DFT results

crystal; symmetry; system; functional; remark; result
cubic ordered In0.75Al0.25As; #215; (110) face, terminated by As over 2 In, from the bulk band edges; r2SCAN+rVV10; -; ionisation energy 5.2 eV
ε-HfH2; #139; isolated Si solute atom; DFT-r2SCAN; "it replaces Hf; with a chemical potential of -0.38 eV for the replaced atom"; solution energy relative to the elemental solute 4.01 eV
monoclinic Au2ZnF8; #14; F-site vacancy, Wyckoff position 4e at (0.07, 0.1, 0.19); r2SCAN with HSE06 band edges; further charges may be stable; "number of unpaired electrons (q = +1) 0.00; number of unpaired electrons (q = 0) 1; number of unpaired electrons (q = -1) 0.00"
monoclinic Pt2Ca5; #15; (100) face, terminated by Ca over Pt; DFT-r2SCAN; -; work function Φ 2.6 eV
Ti4Cu2O; Fd-3m; (110) surface, ending in half a plane of Cu over Ti3Cu2O; DFT-r2SCAN; -; work function Φ 3.9 eV
monoclinic Hf3Ba2O8; #12; Hf-on-Ba antisite; DD-RSH-CAM; -; "E(+1/+2) - E_VBM 5.84 eV; E_CBM - E(+1/+2) 1.42 eV; E(0/+1) - E_VBM 6.06 eV; E_CBM - E(0/+1) 1.20 eV"
orthorhombic ordered TiGe1.5Si0.5; #20; (130) face, terminated by Ti2Ge3Si over Ti2Ge3Si; DFT-r2SCAN; -; half the trace of the surface stress tensor (tensile positive) 1.0 N/m
c-In2O3; -; pair made of a Hf substitutional on In and a C substitutional on O; DFT-HSE06; -; binding energy (energy released on pairing) for (C_O-Hf_In)⁰ from C_O⁺² + Hf_In⁺¹ + 3 e⁻ -0.28 eV
orthorhombic Li3SbS3; #33; (100) face, terminated by S over Li; DFT-r2SCAN; -; surface formation energy 0.3 J m-2
Ruddlesden-Popper CoSr2O4; -; (101) face, terminated by a half layer of Sr over O; DFT-r2SCAN; -; work function Φ 2.6 eV
monoclinic RhSbAs; #14; Rh-site vacancy, in the growth regime where the defect forms most readily; r2SCAN with HSE06 band edges; further charges may be stable; defect formation energy with E_F halfway between the VBM and CBM 2.79 eV
tetragonal La2O2Te; #139; Cl substitutional on O, in the growth regime where the defect forms most readily; r2SCAN with HSE06 band edges; further charges may be stable; formation energy E_f of the defect with charge +1 for a Fermi level at the top of the valence band -0.14 eV
sulvanite Cu3NbTe4; P-43m; F on Te's site; r2SCAN+rVV10 with HSE06 band edges; further charges may be stable; "number of unpaired electrons (q = +1) 0.00; number of unpaired electrons (q = 0) 1"
CdxZn1−xGeAs2 (x = 0.5); #122; statistically disordered mixed crystal; r2SCAN+rVV10; -; E_form -0.2 eV per atom
tetragonal GaSr2BaO4F; #140; neutral Ga-site vacancy, gallium chemical potential at its upper limit; DFT-r2SCAN; -; "formation energy of the unrelaxed defect 9.33 eV; variation of the total magnetic moment 1 μB"
tetragonal Sr3GeO5; #130; N substitutional on O, 16g position, fractional coordinates 0.16, 0.58, 0.4, growth environment where the defect forms most readily; r2SCAN with HSE06 band edges; -; defect formation energy with E_F halfway between the VBM and CBM 1.64 eV
monoclinic CaGeP2O8; #15; (311) face, terminated by O over a half layer of O and O, from the bulk band edges; DFT-r2SCAN; -; ionisation energy 8.6 eV
α-TeO2; -; N substitutional on O; r2SCAN with HSE06 band edges; -; "ZPL energy for electron capture by the 0 charge state 2.91 eV; reorganisation energy λ for electron capture by a centre of charge 0 1.05 eV; avg. phonon energy (e⁻ capture at q = 0) 44 meV; lower-bound estimate of the Huang–Rhys parameter S for electron trapping in charge state 0 23.9; classical electron capture barrier for charge state 0 0.83 eV; emission peak energy for radiative electron capture in charge state 0 1.86 eV"
hexagonal Laves phase Co2Mg; -; (10-11) face, terminated by a half layer of Co over MgCo; DFT-r2SCAN; -; surface formation energy 1.9 J m-2
rutile SnO2; P42/mnm; F on O's site next to interstitial H; PBE0; -; binding energy (energy released on pairing) for (F_O-H_i)⁺² from F_O⁺¹ + H_i⁺¹ -0.34 eV
hexagonal BeNaAs; #194; (0001) face, terminated by a half layer of Na over BeAs; DFT-r2SCAN; -; displacement of surface sodium atoms away from the middle of the slab -0.39 Å
Si; Fd-3m; C migration by the vacancy mechanism, diamond-cubic, on Si's site, paired with a vacancy of Si, charge 0, unpaired electrons: 2; DFT-r2SCAN; "If the spin changes on the way, to 0 unpaired electrons, the barrier in r2SCAN could be as low as 2.46 eV; If the spin changes on the way, to 0 unpaired electrons, the barrier in HSE06 could be as low as 2.37 eV"; 3D migration barrier 2.60 eV
TbNi2B2C; I4/mmm; (001) surface, ending in B over 2 Ni; DFT-r2SCAN; -; work function Φ 5.6 eV
monoclinic Bi2CaO4; #12; Pb substitutional on Bi; r2SCAN with HSE06 band edges; -; "number of unpaired electrons (q = +1) 0.00; number of unpaired electrons (q = 0) 1; number of unpaired electrons (q = -1) 0.00"
B-Ta2O5; #15; Al substitutional on Ta, in the growth regime where the defect forms most readily; r2SCAN with HSE06 band edges; further charges may be stable; "formation energy E_f of the defect with charge 0 for a Fermi level at the top of the valence band 3.95 eV; formation energy E_f of the defect with charge -1 for a Fermi level at the top of the valence band 4.85 eV; formation energy E_f of the defect with charge -2 for a Fermi level at the top of the valence band 6.10 eV"
orthorhombic CdPb6TeO10; #20; (110) face, terminated by Pb over a half layer of Pb2O2 and O; DFT-r2SCAN; -; surface formation energy 0.3 J m-2
theta-TaN; P-6m2; dilute Al solute; DFT-r2SCAN; "it replaces Ta; with a chemical potential of -1.59 eV for the replaced atom"; solution energy relative to the elemental solute 1.26 eV
orthorhombic GeSe2; #43; As substitutional on Ge, Wyckoff position 16b at (0.12, 0.14, -0.02); r2SCAN+rVV10 with HSE06 band edges; -; "zero-phonon transition energy for hole capture by the q = 0 defect 1.26 eV; reorganization energy for hole capture by the q = 0 defect 0.53 eV; mean phonon energy ħω for hole capture at q = 0 16 meV; lower bound on the HR factor for hole capture at charge 0 32.8; classical hole capture barrier from the configuration coordinate diagram (initial charge 0) 0.25 eV; PL peak position for radiative hole capture by the 0 charge state 0.72 eV"
hexagonal RhCrAs; #189; -; DFT-r2SCAN; -; "nearest-neighbour bond length d(Rh–As) 2.44 Å; nearest-neighbour bond length d(Cr–As) 2.63 Å"
Zn2Ge2AsP3; C2; Li on Zn's site; DFT-HSE06; -; "E(−1/0) - E_VBM 0.02 eV; E_CBM - E(−1/0) 1.77 eV"
rhombohedral ordered Hf0.75Zr0.25S2; #166; Fe substitutional on Hf; r2SCAN+rVV10 with HSE06 band edges; -; "number of unpaired electrons (q = +1) 3; number of unpaired electrons (q = -1) 5; number of unpaired electrons (q = -2) 4"
stibiocolumbite (NbSbO4); -; Sb self-interstitial; DFT-HSE06; -; "E(+3/+5) - E_VBM 1.41 eV; E_CBM - E(+3/+5) 2.31 eV; E(+1/+3) - E_VBM 3.06 eV; E_CBM - E(+1/+3) 0.66 eV"